{"formula": "AlBP2", "sg": "R3m", "xc": "mBEEF", "V/N [Å³/atom]": 15.9}
{"formula": "Rb2MoCl4Br2", "sg": "I4/mmm", "xc": "LDA", "V/N [Å³/atom]": 25.8}